Simulation summary

| compound | theory | remark | energy at the step's foot relative to the terrace [eV] |
|---|---|---|---|
| isolated Ir adatom at an Ru-alloyed A-type step edge on Ir(111) (Ru in alternate edge sites) | RPBE | the added element's arrangement is assumed | -1.304 |
| stepped Cu(100) with a single Cu adatom and a close-packed step having W at every second edge position | DFT (PBEsol) | the added element's arrangement is assumed | -0.524 |
| isolated Rh adatom at an Ge-alloyed A-type step edge on Rh(111) (Ge in alternate edge sites) | DFT (PBEsol) | the adatom is metastable, as it's lower once it enters or rearranges the surface; the added element's arrangement is assumed | -1.311 |
| single Cu adatom at an A step (with a square microfacet) of fcc Co(111) | RPBE | - | -0.500 |
| isolated Au adatom at the A step of stepped Al(111) (square microfacet) | DFT (PBEsol) | - | -0.838 |
| isolated Cu adatom at the A step of stepped Ru(0001) (square microfacet) | RPBE | - | -0.695 |
| stepped Mo(110) with a single Mo adatom and a close-packed step having Ti at every second edge position | r2SCAN+rVV10 | the adatom is metastable, as it's lower once it enters or rearranges the surface; the program warned about an electronic state; the slab's magnetism may be an artefact; the added element's arrangement is assumed | -0.790 |